Computed values

At the r2SCAN+U+rVV10 level, MnAgRbCl6 [C2, No. 5] shows a distance to the next valence band of its spin of 0.00 eV. At the r2SCAN+U level, CoCu2DyRa2O7 [Pmmm, No. 47] shows a distance to the next valence band of its spin of 0.00 eV. According to r²SCAN, Tl2RhF6 [P-3m1] has a distance to the next valence band of its spin of 0.00 eV. At the r2SCAN+rVV10 level, PuGaIn2Br6 [R3, No. 146] shows a distance to the next valence band of its spin of 0.08 eV and a distance to the valence top of the other spin of 0.50 eV. At the r2SCAN+rVV10 level, SnPaSe3 [P2_1/m, No. 11] shows a distance to the next valence band of its spin of 0.00 eV. At the r²SCAN level, Rb2AgCdF6 [I4/mmm] shows a distance to the next valence band of its spin of 0.09 eV. At the r²SCAN level, GeV4Se4S4 [F-43m, No. 216] shows a distance to the next valence band of its spin of 0.00 eV. According to r²SCAN, SrCrTeO6 [P-31c] has a distance to the next valence band of its spin of 0.00 eV. According to r2SCAN+U, GaWMoO6 [Pc] has a distance to the next valence band of its spin of 0.15 eV. According to r2SCAN+U, Sr2VB2O6 [R-3m, No. 166] has a distance to the next valence band of its spin of 0.10 eV. At the r2SCAN+rVV10 level, K3Sc3US8 [R-3m] shows a distance to the next valence band of its spin of 0.03 eV. At the r2SCAN+rVV10 level, USc3Tl3S8 [R-3m, No. 166] shows a distance to the next valence band of its spin of 0.01 eV. At the r²SCAN level, Ti2NiAg2S6 [P-31m, No. 162] shows a distance to the next valence band of its spin of 0.00 eV. According to r2SCAN+rVV10, CuYRbBr6 [P1, No. 1] has a distance to the next valence band of its spin of 0.10 eV. At the r2SCAN+rVV10 level, RuC4O4F6 [P-1] shows a distance to the next valence band of its spin of 1.43 eV and a distance to the valence top of the other spin of 0.44 eV. According to r2SCAN+U, CrBaP2O7 [P-1, No. 2] has a distance to the next valence band of its spin of 0.00 eV.